DD-r²SCAN gives a pair made of silicon-site phosphorus and zirconium-site lanthanum in zircon (ZrSiO₄) (most stable geometry for each charge state) (remark: the supercell may bias an open shell's anisotropy; not checked against measurements) a dE_f/dε_∥ ((001) biaxial strain, tension positive, charge state +1, E_F = E_VBM) of -331 meV/%, a rate of change of the formation energy with uniaxial-stress tensile strain along [100], q = +1, Fermi energy at the valence band edge, lowest value over orientations of -168 meV/% and a max. dE_f/dε over orientations (uniaxial stress ∥ [100], tensile ε > 0, q = +1, E_F = E_VBM) of -148 meV/%.
r²SCAN + harmonic transition-state theory predicts that an N vacancy near the interface of Al₀.₂₅Ga₀.₇₅N strained in-plane to the GaN(0001) lattice (6.2 Å into the GaN from interface 2, the N face, (000-1), of GaN against Al0.25Ga0.75N, total charge +2, reaction: H in the N vacancy → the vacancy + H on a nearby anion) (remark: one path at one site in one model; only H's modes are counted; no tunnelling; not checked against measurements) has a forward H/D kinetic isotope effect at 125 °C of 1.1 and a forward H/D kinetic isotope effect at 400 °C of 1.3.
r²SCAN with HSE06 band edges predicts that Cd on Ga's site in α-Ga2O3 [R-3c] (in the growth that favours it most, with chemical potentials relative to the elements of -1.6 eV for Cd and -3.53 eV for Ga) (remark: not checked against measurements) has an E_f(q = -1, E_F = E_VBM) of 4.04 eV and a defect formation enthalpy with the Fermi energy at midgap of 1.72 eV.
HSE predicts that a pair made of an oxygen-site vacancy and hafnium-site silicon in ferroelectric orthorhombic hafnium(IV) oxide (charge -1, spin 1/2, on the O site with 3 Hf at a mean 2.10 Å, about C1 symmetry, nucleus: O with 3 Hf at 2.02 to 2.09 Å, 3.05 Å from the atom with the most spin) (remark: the electron may be partly the host's own) has a ¹⁷O Fermi contact term of -13.2 MHz, an axial component of the ¹⁷O hyperfine tensor, (A∥ − A_iso)/2 of -1.48 MHz, a spin-up minus spin-down electron count in the atom's Voronoi cell of 0.024 electrons, a local s-channel spin population (PAW-sphere projection) of 0.001 electrons and a site-projected net spin of p character (PAW sphere) of 0.006 electrons.
r²SCAN+rVV10 predicts that one Kr atom in glassy HfAl₂O₅ (at one cell's bottleneck, in a ring of 4 Al, 2 Hf and 6 O atoms, centred 1.54 Å from the nearest atom of the undisturbed glass, closest contact Kr to O 2.54 Å) (remark: not checked against measurements; a learned potential made the glass; bonds of the glass change; a lower path may be missing) has an energy barrier for permeation from the gas phase to the highest saddle point on the most favourable path through the glass of 5.72 eV, an overall diffusion barrier along the optimal minimum-energy path (MEP) through the glass, referenced to the lowest-energy site of 4.31 eV and a permeation-barrier zero-point correction ΔE_ZPE of 0.03 eV.
r²SCAN-D4//ωB97X-D3(BJ) gives the reactant complex (RC) for the ligand-exchange reaction W(CH₃)₂F₄ + Al(CH₃)₃ → W(CH₃)₃F₃ + Al(CH₃)₂F in the gas phase (2S+1 = 1) (remark: not checked against measurements) a ΔH(298 K) relative to separated reactants of -52.8 kJ/mol.
rev-vdW-DF2 predicts that the band of the O-H stretch of weakly hydrogen-bonded OH bonded to Ru and Si (one mode per cell) at the reacting site after the step Ru(chd)(CO)3 → Ru(chd)(CO)2* + CO (chd = 1,3-cyclohexadiene) on Q³ α-cristobalite SiO₂(101) surface (4.9 SiOH nm⁻²) (1.6 nm² per periodic cell) (remark: not checked against measurements; the product may have lower forms) has an out-of-plane IR intensity per cell of 0.0 km/mol.
rev-vdW-DF2 gives SiH₃CH₃* → CH₃* + SiH₃* on the (100) face of CoSi, Co/Si-terminated, with 2.6 acac nm⁻² preadsorbed (1.56 nm² cell, acac: acetylacetonate) (remark: not checked against measurements) a ΔE of reaction with adsorbates at infinite separation of 0.62 eV.